## Cu₁₂WMg₃ (P4/mmm, no. 123)
SevenNet-l3i5 (machine-learned potential) results
remark: without LO-TO splitting
top zone-centre optical mode: 318 cm⁻¹

## YSc4N5 (R-3m), -2% uniaxial strain along [1-100]
DFT-r2SCAN results
atomic volume: 11.9 Å³ per atom

## Bi3SbTe6 (R-3m), at 4 GPa
DFT (LDA) results
remark: doubtful: the gap is so narrow that the bands may be crossed or inverted
theoretical min. direct gap: 0.127 eV

## GaCuAu₄ (Cmmm, no. 65)
optB86b-vdW results
N(E) within ~0.2 eV of EF: 0.330 states/eV per atom

## LaLi₂NaP₂ (P3̄m1, no. 164)
PET-OMAD-S (machine-learned potential) results
atomic volume: 18.7 Å³ per atom

## Ga₄B₄As₆BiSb (Pm, no. 6)
DFT-PBEsol results
atomic volume: 19.5 Å³ per atom

## Rh₃IrZr₄As₄ (P4̄3m, no. 215)
DFT-HSE06 results
remark: doubtful: it includes the strain energy of another functional's geometry
E_f: -1.28 eV/atom

## C₃₀H₁₈ (C2/c, no. 15), at 4 GPa
HSE06+D3 results
longest H bond length in the first coordination shell: 1.082 Å
ΔV/V0: -17.07 %

## C9H9ClO3 (P21), at 1.5 GPa
r²SCAN+D3(BJ) results
remark: doubtful: two programs disagree under rVV10
CBM effective mass: 5.98 m_e

## C₅₀H₄₈N₆O₂ (P1̄, no. 2)
HSE06+D3(BJ) results
theoretical Eg: 1.30 eV

## TaMg₂N₃ (C2/m, no. 12)
SevenNet-0 (machine-learned potential) results
bulk elastic modulus: 179 GPa

## ordered HgS₀.₂Te₀.₈ (Imm2, no. 44)
GAM results
E_f: -0.02 eV/atom

## HfWSi₃C₅ (P3m1, no. 156)
DFT-r2SCAN results
atomic volume: 11.9 Å³ per atom

## Pb4SSe2Te (C2/m), -1.5% biaxial strain in the (001) plane
DFT-r2SCAN results
longest S bond length in the first coordination shell: 3.053 Å
strain perpendicular to the (001) plane: 1.200 %

## AlNi₇Ge₂ (I4/mmm, no. 139), +0.75% biaxial strain in the (001) plane
MS0 results
N(E) within ~0.2 eV of EF: 0.505 states/eV per atom

## Sr₄N₄ClF (C2, no. 5)
DFT-HSE06 results
remark: doubtful: it includes the strain energy of another functional's geometry
E_f: -1.32 eV/atom